Relaxed structures from a DFT study of an O vacancy near the interface of HfO2/SiO2 on Si0.75Ge0.25(001) strained to Si

They can include metastable forms and reference structures, such as a clean host or a free molecule. Learned potentials proposed many of the starting structures, and made any amorphous part.

A periodic cell (Ge22H4Hf33O129Si100, charge +2), relaxed in r2SCAN:
288
Lattice="10.8885 0 0 0 10.8885 0 1.0626 -0.3853 38.1647" pbc="T T T"
O 2.867 2.754 0.078
O 8.34 8.12 0.136
Si 4.068 3.857 0.213
Si 9.499 9.262 0.199
Si 1.617 1.739 0.316
Si 2.024 7.047 0.287
Si 4.1 9.375 0.258
Si 7.233 6.965 0.4
Si 7.53 1.794 0.47
Si 9.175 3.563 0.468
Ge 2.859 0.046 1.519
Si 0.275 8.133 1.489
Si 8.545 0.047 1.625
Si 5.708 2.771 1.59
Si 3.1 5.498 1.632
Ge 5.618 8.174 1.617
Ge 8.339 5.377 1.723
Ge 0.096 2.748 1.754
Si 4.33 1.365 2.914
Si 9.846 6.779 2.946
Ge 1.591 4.199 2.986
Si 1.557 9.514 2.951
Ge 7.054 9.605 2.952
Si 6.951 4.08 3.118
Si 4.371 6.799 3.095
Si 9.801 1.285 3.161
Ge 2.973 2.724 4.34
Si 2.95 8.195 4.349
Ge 8.441 8.152 4.327
Si 5.651 0.035 4.351
Si 8.383 2.706 4.409
Si 0.24 5.5 4.419
Si 0.299 10.835 4.449
Si 5.692 5.467 4.494
Si 7.015 1.359 5.73
Si 1.609 6.848 5.731
Si 4.33 9.54 5.743
Si 1.634 1.349 5.785
Si 4.301 4.099 5.762
Si 9.774 4.086 5.758
Si 7.086 6.821 5.803
Si 9.783 9.512 5.752
Si 3.018 0.026 7.15
Ge 8.399 -0.001 7.11
Si 0.255 2.72 7.127
Ge 5.658 2.713 7.12
Ge 2.952 5.482 7.135
Ge 0.227 8.142 7.145
Si 5.702 8.188 7.138
Si 8.455 5.465 7.151
Si 9.787 1.36 8.496
Si 1.592 4.093 8.506
Ge 7.049 4.107 8.52
Si 4.369 6.814 8.52
Ge 1.63 9.538 8.526
Si 7.054 9.529 8.529
Si 4.343 1.369 8.561
Si 9.777 6.791 8.571
Si 5.743 0.027 9.902
Si 11.104 -0.003 9.869
Ge 8.42 2.694 9.928
Si 2.999 2.8 9.867
Si 11.149 5.426 9.909
Si 5.678 5.459 9.917
Si 8.412 8.181 9.903
Ge 3.014 8.14 9.959
Si 1.597 1.413 11.095
Si 7.042 6.821 11.241
Si 4.353 4.11 11.338
Si 9.759 4.12 11.266
Si 1.629 6.717 11.322
Si 9.778 9.528 11.293
Si 4.412 9.578 11.257
Si 7.061 1.337 11.367
Ge 3.002 0.15 12.477
Ge 11.133 2.682 12.535
Si 11.155 8.123 12.603
Si 8.448 -0.022 12.732
Si 5.721 2.746 12.72
Ge 8.385 5.478 12.665
Ge 5.731 8.185 12.674
Si 3.016 5.447 12.772
Si 1.701 9.543 13.765
Si 9.797 1.39 14.048
Ge 1.627 3.933 14.046
Si 9.846 6.807 14.047
Si 4.382 1.341 14.051
Si 7.035 4.105 14.126
Si 4.307 6.917 14.146
Ge 7.151 9.51 14.216
Si 0.462 0.031 15.15
Si 3.444 8.887 15.207
Si 10.953 5.171 15.283
Si 5.255 10.444 15.276
Si 2.754 2.315 15.402
Si 8.701 2.984 15.369
Si 5.913 5.778 15.385
Si 8.307 7.837 15.499
O 9.801 4.118 15.868
O 7.165 6.734 15.861
O 1.862 0.876 15.971
H 0.77 5.847 16.394
H 5.428 -0.075 16.711
O 8.119 2.213 16.688
O 2.797 9.204 16.746
O 11.178 10.167 16.652
O 3.037 3.02 16.825
O 5.168 5.477 16.798
O 8.84 8.137 17.112
Si 1.827 10.415 17.172
O 6.384 3.586 18.042
Si 7.758 2.733 18.187
O 0.997 4.075 18.203
Si 5.317 4.789 18.244
O 9.918 5.938 18.197
Si 2.564 3.562 18.285
Si 9.172 7.297 18.396
O 2.112 -0.052 18.661
O 9.141 3.498 18.661
O 3.765 4.568 18.701
Si 10.433 4.469 18.862
O 7.328 1.543 19.157
O 2.698 2.375 19.336
O 6.032 5.68 19.394
O 8.81 7.825 19.825
Si 2.058 1.025 19.913
O 11.371 1.315 20.138
O 6.571 10.108 20.189
O 10.675 4.771 20.398
Si 7.425 0.594 20.464
O 9.03 0.324 20.591
Si 6.369 5.282 20.954
O 2.833 0.537 21.207
O 7.801 4.598 21.217
Si 10.269 1.074 21.281
O 5.219 4.272 21.524
Si 9.123 8.083 21.467
O 6.381 6.761 21.639
Hf 5.913 8.883 21.577
O 10.367 8.989 21.626
O 3.15 5.788 21.812
O 6.986 1.24 21.861
O 4.068 8.255 21.956
O 9.943 2.474 22.097
Hf 9.668 4.5 22.051
O 9.26 6.646 22.232
O 1.486 7.751 22.302
O 7.824 8.683 22.291
O 2.857 3.153 22.38
Si 3.845 4.422 22.351
Si 2.948 7.228 22.513
O 10.856 0.292 22.565
O 5.232 10.375 22.801
Hf 3.167 1.076 23.122
O 11.259 4.845 23.314
Hf 11.522 9.271 23.292
Hf 7.535 6.703 23.521
O 2.505 9.972 23.552
Hf 6.495 0.895 23.782
O 1.513 1.831 23.899
O 4.894 2.059 23.853
O 6.424 5.083 23.928
O 3.791 4.699 23.992
O 8.817 4.887 24.093
Hf 10.369 1.561 24.208
O 8.338 2.008 24.194
O 3.292 7.275 24.191
O 5.818 7.686 24.155
Hf 1.831 3.845 24.351
Hf 4.364 9.249 24.363
O 11.402 7.835 24.802
Hf 10.385 6.03 24.93
O 10.599 10.61 24.932
O 8.698 7.454 24.972
Hf 7.437 3.641 25.14
Hf 4.986 5.976 25.129
O 6.188 10.149 25.074
O 3.696 0.386 25.278
O 10.971 3.13 25.442
O 1.351 5.503 25.637
O 6.538 1.677 25.8
O 2.7 3.021 26.05
O 5.558 4.084 26.006
Hf 2.09 7.344 26.148
Hf 4.567 2.263 26.194
O 3.67 8.765 26.233
O 6.659 6.266 26.459
O 3.705 6.044 26.665
O 8.563 9.729 26.711
O 9.764 5.999 26.799
O 1.428 0.789 27.036
O 7.968 3.744 27.029
Hf 8.25 7.569 26.98
O 1.202 9.113 27.039
Hf 10.456 10.43 26.974
Hf 6.749 10.592 26.962
Hf 2.961 10.453 27.109
O 9.896 1.475 27.153
Hf 0.918 2.725 27.331
O 4.738 0.643 27.583
O 6.455 8.745 27.752
Hf 6.449 4.833 27.989
O 5.004 3.216 28.223
O 1.854 6.923 28.226
O 9.88 7.918 28.263
O 7.322 1.028 28.393
O 10.368 3.911 28.373
Hf 8.844 2.486 28.533
O 2.287 3.766 28.475
Hf 3.227 5.542 28.647
O 7.94 6.114 28.689
Hf 9.881 5.835 28.958
O 5.155 6.234 28.996
O 2.705 9.687 29.05
O 10.562 10.344 29.049
Hf 11.633 8.513 29.169
Hf 5.64 1.691 29.42
O 0.906 1.867 29.505
O 7.244 3.433 29.548
Hf 5.736 8.202 29.57
O 5.419 10.395 29.896
O 3.718 1.442 30.048
O 11.048 6.9 30.293
O 9.258 1.893 30.428
Hf 2.357 2.923 30.371
O 2.927 5.055 30.541
O 7.34 8.099 30.558
Hf 3.582 10.299 30.692
Hf 10.869 0.493 30.763
O 9.493 4.662 30.896
O 4.34 8.372 31.018
O 11.733 9.344 31.066
O 5.804 2.502 31.388
Hf 7.887 3.233 31.552
O 1.93 0.828 31.76
O 1.022 3.671 31.779
Si 10.543 4.475 32.106
Si 7.678 8.363 32.12
O 7.045 4.919 32.23
O 3.453 3.326 32.259
Hf 11.131 7.832 32.323
O 9.846 0.101 32.441
O 2.358 7.171 32.427
O 9.139 7.807 32.39
O 7.44 9.923 32.438
Hf 2.476 5.146 32.626
Si 4.804 2.568 32.682
O 7.748 1.679 32.762
O 11.2 5.773 32.794
O 3.196 9.799 32.838
O 6.457 7.572 32.947
O 4.255 1.073 33.042
Si 8.363 0.226 33.068
Si 2.738 0.441 33.147
O 4.694 5.904 33.108
Hf 4.025 7.904 33.13
O 9.725 3.544 33.194
Si 6.344 5.909 33.264
O 5.427 3.292 34.002
O 11.185 8.695 34.101
O 1.919 0.74 34.468
O 2.41 5.152 34.583
O 8.211 0.033 34.687
O 7.167 5.803 34.667
Si 9.957 3.395 34.859
O 3.387 7.568 34.978
O 11.486 2.844 35.192
O 8.764 2.47 35.4
O 9.625 4.877 35.399
O 9.245 7.438 35.402
O 3.47 2.523 35.477
Si 5.097 2.776 35.532
Si 10.743 8.107 35.529
Si 1.941 1.934 35.577
Si 8.48 6.024 35.612
Si 2.413 6.403 35.606
Si 7.779 1.208 35.708
O 6.169 1.541 35.68
O 11.799 6.937 35.895
O 5.44 3.783 36.772
O 10.816 9.192 36.768
O 1.856 1.253 37.047
O 2.841 5.834 37.072
O 7.883 5.945 37.121
O 8.126 0.741 37.208
H 5.817 9.559 37.217
H 10.743 3.624 37.322
O 4.051 7.886 37.958

A periodic cell (Ge22H4Hf33O129Si100, charge +2), relaxed in r2SCAN:
288
Lattice="10.8885 0 0 0 10.8885 0 1.0626 -0.3853 38.1647" pbc="T T T"
O 2.832 2.757 0.129
Si 4.037 3.855 0.207
O 8.303 8.128 0.18
Si 9.467 9.263 0.185
Si 1.576 1.744 0.306
Si 1.987 7.039 0.263
Si 4.063 9.383 0.265
Si 7.197 6.966 0.383
Si 7.49 1.79 0.457
Si 9.135 3.562 0.465
Ge 2.81 0.043 1.548
Si 0.236 8.124 1.498
Si 8.495 0.043 1.635
Si 5.669 2.761 1.608
Si 3.049 5.493 1.641
Ge 5.574 8.167 1.637
Ge 8.291 5.366 1.741
Ge 10.932 2.74 1.774
Si 4.279 1.361 2.923
Si 9.796 6.773 2.941
Ge 1.539 4.195 2.983
Si 1.5 9.506 2.967
Ge 7.003 9.601 2.957
Si 6.897 4.074 3.135
Si 4.312 6.793 3.105
Si 9.741 1.28 3.176
Si 5.589 0.022 4.386
Ge 2.912 2.715 4.371
Si 8.321 2.696 4.443
Si 0.171 5.481 4.445
Ge 8.383 8.138 4.357
Si 2.887 8.182 4.38
Si 5.625 5.454 4.518
Si 0.234 10.824 4.475
Si 1.561 1.346 5.805
Si 6.951 1.344 5.757
Si 4.237 4.084 5.785
Si 9.708 4.074 5.788
Si 1.541 6.825 5.752
Si 7.016 6.809 5.822
Si 4.259 9.527 5.772
Si 9.718 9.497 5.773
Si 2.935 0.017 7.181
Ge 8.323 -0.03 7.159
Ge 5.584 2.692 7.168
Si 11.071 2.708 7.176
Ge 2.874 5.448 7.182
Si 8.379 5.449 7.187
Ge 11.038 8.119 7.189
Si 5.63 8.17 7.179
Si 9.704 1.342 8.528
Ge 6.972 4.095 8.55
Si 4.291 6.787 8.546
Ge 1.539 9.536 8.547
Si 4.26 1.342 8.598
Si 1.514 4.072 8.568
Si 9.688 6.774 8.613
Si 6.971 9.505 8.58
Si 10.995 -0.034 9.932
Si 2.917 2.758 9.933
Si 5.65 -0.002 9.963
Ge 8.321 2.66 9.98
Si 5.599 5.434 9.976
Si 11.063 5.42 9.971
Ge 2.929 8.137 9.975
Si 8.318 8.15 9.974
Si 1.523 1.344 11.143
Si 9.666 4.081 11.291
Si 1.532 6.773 11.344
Si 6.939 6.796 11.319
Si 4.335 9.514 11.304
Si 6.957 1.309 11.425
Si 4.283 4.073 11.387
Si 9.646 9.517 11.371
Ge 2.905 0.042 12.557
Ge 11.022 2.612 12.565
Ge 8.285 5.42 12.734
Si 2.952 5.499 12.732
Si 11.053 8.149 12.692
Si 8.276 -0.065 12.838
Si 5.623 2.688 12.819
Ge 5.63 8.153 12.808
Ge 1.542 4.019 13.876
Si 1.578 9.546 13.919
Si 4.244 1.256 14.107
Si 9.722 1.286 14.068
Si 9.708 6.81 14.067
Si 6.944 4.063 14.219
Si 4.173 6.882 14.243
Ge 6.976 9.481 14.406
Si 10.926 5.194 15.22
Si 0.464 0.134 15.347
Si 2.592 2.441 15.256
Si 8.714 2.945 15.364
Si 5.803 5.739 15.517
Si 3.118 8.697 15.466
Si 4.969 10.352 15.485
O 1.496 1.333 15.747
Si 8.253 7.787 15.664
O 9.815 4.1 15.77
O 7.05 6.717 15.928
H 0.846 5.802 16.291
O 3.064 3.24 16.57
O 8.273 2.165 16.717
O 11.045 10.205 16.726
H 5.244 -0.07 16.873
O 5.045 5.396 16.909
O 2.248 8.53 16.878
O 8.988 8.045 17.094
Si 0.999 9.214 17.758
O 6.543 3.587 17.938
Si 2.615 3.256 18.136
Si 7.939 2.796 18.185
O 10.371 6.061 18.185
O 1.135 3.941 18.254
Si 5.327 4.594 18.292
Si 10.028 7.653 18.325
O 2.621 1.726 18.638
O 9.266 3.66 18.581
O 3.889 4.027 18.809
Si 10.616 4.572 18.832
O 1.703 10.122 18.915
O 7.537 1.63 19.194
O 5.939 5.534 19.446
Si 1.97 0.667 19.676
O 9.208 7.859 19.738
O 11.407 1.312 20.037
O 6.65 10.154 20.121
Si 7.538 0.605 20.441
O 10.793 4.752 20.406
O 9.118 0.257 20.648
O 2.871 0.53 21.001
Si 6.404 5.196 20.971
Si 10.381 1.056 21.24
O 7.855 4.544 21.21
Si 9.252 8.039 21.363
Hf 6.007 8.844 21.45
O 5.307 4.164 21.605
O 6.405 6.685 21.631
O 7.066 1.274 21.819
O 3.273 5.771 21.805
O 10.403 9 21.778
Hf 9.734 4.49 21.998
O 4.165 8.245 21.993
O 10.026 2.443 22.07
O 7.883 8.604 22.141
O 9.336 6.61 22.182
O 2.868 3.148 22.29
Si 3.9 4.375 22.34
O 1.571 7.717 22.304
O 11.08 0.318 22.503
Si 3.038 7.203 22.51
O 5.412 10.297 22.727
Hf 3.145 1.052 22.914
O 11.315 4.84 23.301
Hf 0.728 9.257 23.304
O 2.619 9.973 23.439
Hf 7.602 6.67 23.461
Hf 6.583 0.875 23.702
O 4.894 1.965 23.735
O 1.615 1.837 23.896
O 3.849 4.611 23.996
O 6.493 5.041 23.957
Hf 10.451 1.56 24.131
O 8.88 4.889 24.076
O 8.424 1.995 24.173
O 3.376 7.228 24.186
O 5.905 7.643 24.169
Hf 1.863 3.85 24.333
Hf 4.458 9.217 24.287
O 11.485 7.84 24.82
Hf 10.448 6.048 24.889
O 8.75 7.469 24.923
O 10.662 10.616 24.892
O 6.233 10.164 25.047
Hf 5.059 5.945 25.122
O 3.726 0.348 25.222
Hf 7.517 3.629 25.159
O 11.01 3.098 25.413
O 1.396 5.495 25.626
O 6.584 1.695 25.698
Hf 4.546 2.215 25.872
O 2.724 3.032 26.06
O 5.602 4.033 26.064
Hf 2.178 7.329 26.166
O 3.735 8.784 26.184
O 6.711 6.29 26.465
O 3.78 6.035 26.655
O 8.617 9.779 26.667
O 9.791 6 26.755
Hf 6.834 -0.239 26.912
Hf 8.31 7.599 26.924
Hf 10.535 10.43 26.943
O 1.467 0.788 27.009
O 1.296 9.13 27.023
O 8.006 3.768 27.052
Hf 3.032 10.487 27.058
O 9.933 1.464 27.178
Hf 0.947 2.727 27.308
O 4.7 0.907 27.509
O 6.515 8.821 27.708
Hf 6.515 4.928 28.029
O 1.954 6.907 28.224
O 9.987 7.949 28.166
O 7.276 1.139 28.341
O 10.395 3.922 28.356
Hf 8.883 2.504 28.522
O 2.246 3.794 28.478
O 4.91 3.673 28.585
Hf 3.388 5.474 28.635
O 8.028 6.181 28.693
Hf 9.957 5.863 28.894
O 5.23 6.391 28.996
O 2.777 9.72 29.022
O 10.625 10.338 29.026
Hf 0.843 8.517 29.125
Hf 5.601 1.889 29.338
O 0.923 1.872 29.505
O 7.297 3.473 29.548
Hf 5.777 8.327 29.533
O 5.415 10.477 29.8
O 3.738 1.509 30.054
Hf 2.36 2.967 30.348
O 11.067 6.944 30.271
O 9.272 1.883 30.425
O 2.918 5.116 30.531
O 7.389 8.196 30.521
Hf 10.899 0.493 30.731
Hf 3.619 10.362 30.664
O 9.53 4.666 30.894
O 4.416 8.468 31.047
O 0.919 9.365 31.039
O 5.854 2.503 31.389
Hf 7.925 3.24 31.531
O 1.95 0.86 31.755
O 1.056 3.696 31.8
Si 10.575 4.506 32.104
Si 7.707 8.407 32.088
O 3.499 3.38 32.227
O 7.075 4.925 32.227
Hf 11.156 7.868 32.273
O 9.881 0.092 32.429
O 2.388 7.217 32.412
O 9.166 7.851 32.377
O 7.452 9.957 32.454
Hf 2.509 5.187 32.587
Si 4.831 2.601 32.656
O 7.808 1.715 32.797
O 11.227 5.816 32.777
O 6.498 7.592 32.911
O 3.219 9.838 32.857
Si 8.404 0.247 33.058
Si 2.751 0.475 33.135
O 4.262 1.125 33.059
O 4.719 5.941 33.089
Hf 4.054 7.952 33.094
O 9.763 3.582 33.212
Si 6.367 5.939 33.227
O 5.433 3.322 34
O 11.204 8.708 34.09
O 1.924 0.777 34.459
O 2.424 5.173 34.565
O 8.259 0.051 34.69
O 7.174 5.833 34.653
Si 9.973 3.426 34.859
O 3.417 7.594 34.977
O 11.497 2.882 35.228
O 8.792 2.495 35.433
O 9.63 4.898 35.429
O 9.256 7.456 35.419
O 3.481 2.535 35.512
Si 5.106 2.788 35.509
Si 10.76 8.117 35.504
Si 1.946 1.96 35.565
Si 8.481 6.045 35.591
Si 2.436 6.429 35.569
Si 7.799 1.228 35.682
O 6.187 1.563 35.67
O 11.825 6.968 35.91
O 5.432 3.774 36.787
O 10.798 9.194 36.773
O 1.839 1.266 37.042
O 2.845 5.836 37.051
O 7.863 5.964 37.107
O 8.104 0.746 37.201
H 5.779 9.576 37.23
H 10.727 3.646 37.339
O 4.012 7.896 37.989

A periodic cell (Ge22H4Hf33O129Si100, charge +1, net moment 1 μB), relaxed in r2SCAN:
288
Lattice="10.8885 0 0 0 10.8885 0 1.0626 -0.3853 38.1647" pbc="T T T"
O 2.846 2.731 0.067
O 8.316 8.1 0.125
Si 4.046 3.834 0.222
Si 9.475 9.241 0.205
Si 1.595 1.718 0.317
Si 1.998 7.024 0.291
Si 4.072 9.353 0.267
Si 7.209 6.947 0.402
Si 7.504 1.772 0.474
Si 9.146 3.539 0.474
Ge 2.828 0.022 1.526
Si 0.246 8.105 1.492
Si 8.512 0.021 1.627
Si 5.679 2.742 1.595
Si 3.068 5.472 1.636
Ge 5.589 8.147 1.621
Ge 8.308 5.354 1.726
Ge 0.069 2.72 1.755
Si 4.298 1.339 2.92
Ge 1.56 4.17 2.991
Si 9.815 6.753 2.95
Si 1.523 9.486 2.956
Ge 7.023 9.578 2.958
Si 6.919 4.054 3.122
Si 4.339 6.771 3.099
Si 9.768 1.258 3.163
Ge 2.939 2.694 4.346
Ge 8.408 8.123 4.332
Si 5.616 0.005 4.355
Si 8.348 2.676 4.413
Si 0.206 5.469 4.422
Si 2.915 8.164 4.354
Si 5.655 5.435 4.499
Si 0.258 10.802 4.453
Si 6.977 1.329 5.736
Si 1.572 6.816 5.738
Si 4.293 9.51 5.747
Si 1.595 1.315 5.783
Si 4.264 4.069 5.771
Si 9.739 4.055 5.762
Si 7.051 6.792 5.804
Si 9.741 9.48 5.763
Ge 8.352 -0.034 7.122
Si 0.219 2.684 7.126
Ge 5.616 2.678 7.128
Ge 2.911 5.449 7.145
Si 5.665 8.156 7.139
Si 2.972 -0.01 7.151
Si 8.416 5.433 7.152
Ge 11.074 8.105 7.153
Si 9.752 1.325 8.496
Si 1.55 4.053 8.513
Ge 7.01 4.077 8.521
Si 4.333 6.785 8.523
Ge 1.589 9.5 8.532
Si 7.001 9.496 8.544
Si 4.287 1.334 8.563
Si 9.735 6.752 8.58
Si 5.666 -0.013 9.911
Si 11.062 -0.041 9.873
Ge 8.385 2.663 9.919
Si 2.952 2.761 9.882
Si 5.635 5.424 9.918
Si 11.104 5.376 9.918
Si 8.369 8.146 9.908
Ge 2.974 8.102 9.964
Si 1.544 1.376 11.111
Si 6.994 6.786 11.244
Si 7.006 1.309 11.331
Si 4.311 4.08 11.345
Si 9.719 4.067 11.285
Si 1.6 6.661 11.317
Si 9.734 9.492 11.297
Si 4.328 9.554 11.291
Ge 2.918 0.127 12.54
Ge 11.07 2.612 12.568
Si 11.149 8.088 12.581
Si 8.376 -0.036 12.697
Si 5.697 2.72 12.705
Ge 8.347 5.445 12.666
Ge 5.666 8.144 12.671
Si 2.966 5.387 12.797
Si 1.599 9.525 13.837
Si 4.366 1.334 14.044
Si 9.836 6.775 14.016
Si 9.747 1.283 14.065
Ge 1.603 3.825 14.062
Si 7 4.076 14.137
Si 4.256 6.885 14.162
Ge 7.101 9.482 14.18
Si 10.934 5.12 15.241
Si 3.373 8.858 15.227
Si 10.748 10.348 15.178
Si 8.682 2.931 15.347
Si 5.206 10.406 15.25
Si 5.908 5.79 15.393
Si 2.809 2.282 15.491
Si 8.324 7.857 15.451
O 9.772 4.081 15.839
O 7.179 6.743 15.822
O 2.286 0.928 16.282
H 0.737 5.802 16.358
H 5.413 -0.117 16.683
O 8.124 2.202 16.707
O 3.123 3.321 16.712
O 2.727 9.161 16.75
O 5.194 5.544 16.84
O 11.187 10.311 16.785
O 8.836 8.137 17.098
Si 1.883 10.497 17.16
O 6.447 3.652 18.052
Si 7.802 2.77 18.186
Si 2.639 3.603 18.231
O 1.062 4.108 18.236
O 9.963 5.959 18.199
Si 5.356 4.83 18.264
Si 9.202 7.313 18.378
O 9.198 3.516 18.662
O 2.102 10.698 18.742
O 3.83 4.569 18.784
Si 10.487 4.493 18.855
O 2.777 2.289 19.127
O 7.352 1.612 19.192
O 6.074 5.728 19.415
Si 2.124 1.009 19.841
O 8.85 7.834 19.82
O 0.576 1.413 20.143
O 6.648 10.145 20.183
O 10.702 4.805 20.401
Si 7.499 0.633 20.461
O 9.11 0.38 20.556
Si 6.399 5.316 20.963
O 2.914 0.622 21.176
O 7.83 4.636 21.244
Si 10.349 1.126 21.252
O 5.258 4.299 21.541
Si 9.154 8.102 21.455
Hf 5.961 8.922 21.551
O 10.386 9.021 21.636
O 6.4 6.793 21.659
O 3.199 5.835 21.807
O 7.074 1.246 21.88
Hf 9.703 4.534 22.043
O 4.117 8.306 22.022
O 9.987 2.504 22.104
O 9.295 6.676 22.244
Si 3.876 4.461 22.346
O 1.526 7.791 22.292
O 7.852 8.706 22.283
O 2.877 3.202 22.369
O 10.924 0.329 22.538
Si 2.983 7.264 22.52
O 5.288 10.404 22.789
Hf 3.197 1.118 23.085
O 11.289 4.883 23.32
Hf 0.666 9.308 23.278
Hf 7.56 6.727 23.52
O 2.538 10.019 23.536
Hf 6.532 0.922 23.779
O 4.927 2.086 23.84
O 1.551 1.87 23.893
O 6.453 5.107 23.937
O 3.818 4.729 23.991
O 8.845 4.918 24.103
Hf 10.403 1.596 24.172
O 8.371 2.044 24.204
O 3.311 7.296 24.2
O 5.85 7.702 24.186
Hf 1.86 3.877 24.346
Hf 4.396 9.272 24.334
O 11.431 7.867 24.793
O 10.615 -0.244 24.912
Hf 10.41 6.065 24.926
O 8.72 7.484 24.977
Hf 7.469 3.67 25.143
Hf 5.014 6 25.134
O 6.217 10.173 25.068
O 3.729 0.418 25.279
O 10.995 3.15 25.434
O 1.371 5.531 25.643
O 6.565 1.699 25.802
O 2.725 3.051 26.049
O 5.583 4.104 26.009
Hf 2.116 7.373 26.141
Hf 4.59 2.281 26.182
O 3.693 8.795 26.216
O 6.684 6.283 26.471
O 3.729 6.07 26.667
O 8.588 9.753 26.712
O 9.784 6.022 26.797
O 1.451 0.812 27.024
O 7.989 3.764 27.038
Hf 8.27 7.59 26.981
O 1.222 9.137 27.033
Hf 10.482 10.46 26.956
Hf 6.773 10.615 26.954
Hf 2.989 10.478 27.094
O 9.92 1.499 27.16
Hf 0.935 2.747 27.317
O 4.761 0.667 27.583
O 6.473 8.769 27.75
Hf 6.466 4.851 27.992
O 5.017 3.241 28.226
O 1.877 6.948 28.224
O 9.896 7.934 28.267
O 7.341 1.047 28.394
O 10.389 3.93 28.372
Hf 8.864 2.506 28.534
O 2.298 3.787 28.471
Hf 3.244 5.56 28.64
O 7.96 6.128 28.695
Hf 9.899 5.852 28.954
O 5.17 6.254 28.998
O 2.724 9.709 29.043
O 10.582 10.362 29.037
Hf 11.65 8.531 29.161
Hf 5.655 1.712 29.415
O 0.919 1.882 29.5
O 7.256 3.445 29.551
Hf 5.743 8.223 29.563
O 5.433 10.414 29.896
O 3.731 1.46 30.044
O 11.067 6.915 30.289
O 9.275 1.909 30.43
Hf 2.369 2.939 30.363
O 2.941 5.071 30.536
O 7.345 8.108 30.552
Hf 3.595 10.318 30.688
Hf 10.881 0.507 30.754
O 9.502 4.676 30.895
O 4.35 8.39 31.016
O 11.742 9.358 31.061
O 5.812 2.515 31.39
Hf 7.897 3.244 31.552
O 1.939 0.839 31.752
O 1.031 3.685 31.773
Si 10.55 4.486 32.105
Si 7.683 8.37 32.113
O 7.05 4.929 32.224
O 3.459 3.338 32.253
Hf 11.138 7.846 32.318
O 9.855 0.107 32.431
O 2.363 7.185 32.422
O 9.145 7.813 32.379
O 7.448 9.931 32.428
Hf 2.482 5.158 32.618
Si 4.808 2.58 32.68
O 7.757 1.684 32.754
O 11.207 5.785 32.791
O 3.201 9.81 32.836
O 6.464 7.58 32.943
O 4.258 1.083 33.035
Si 8.372 0.232 33.059
Si 2.741 0.452 33.141
O 4.698 5.916 33.096
Hf 4.028 7.916 33.128
O 9.731 3.551 33.19
Si 6.346 5.918 33.257
O 5.424 3.301 34.005
O 11.177 8.702 34.1
O 1.914 0.744 34.457
O 2.417 5.154 34.572
O 8.216 0.035 34.677
O 7.162 5.805 34.662
Si 9.956 3.397 34.857
O 3.388 7.567 34.973
O 11.485 2.847 35.187
O 8.762 2.469 35.389
O 9.62 4.877 35.395
O 9.239 7.435 35.395
O 3.465 2.518 35.469
Si 5.092 2.773 35.532
Si 10.736 8.105 35.527
Si 1.936 1.931 35.576
Si 8.473 6.022 35.612
Si 2.413 6.401 35.601
Si 7.777 1.205 35.701
O 6.166 1.537 35.662
O 11.796 6.934 35.875
O 5.429 3.768 36.78
O 10.804 9.178 36.773
O 1.843 1.24 37.036
O 2.826 5.821 37.063
O 7.868 5.934 37.114
O 8.116 0.733 37.197
H 5.789 9.538 37.225
H 10.705 3.593 37.321
O 4.023 7.865 37.959
